r2SCAN gives an O vacancy in amorphous In-Ga-Zn oxide (In:Ga:Zn = 4:2:3) (168-atom sample no. 5, Fermi level at the conduction band minimum, against ½O2) (remark: a learned potential made the glass; not checked against measurements) a formation energy of the most stable site plus percolation barrier for migration, charge +2 of 3.28 eV.
r2SCAN with HSE06 band edges gives Mo_Hf in monoclinic HfO2 a 0–0 transition energy for electron capture starting from charge state +1 of 3.03 eV, a Franck–Condon shift for electron capture at charge +1 of 0.97 eV, an average vibrational quantum for electron capture by a centre of charge +1 of 78 meV, a lower limit of the Huang-Rhys parameter for electron capture at q = +1 of 12.4, a classical barrier height Eb for radiationless electron capture at defect charge +1 of 1.10 eV and a 300 K emission peak width (FWHM) for capture of a CBM electron by the +1 charge state of 0.68 eV.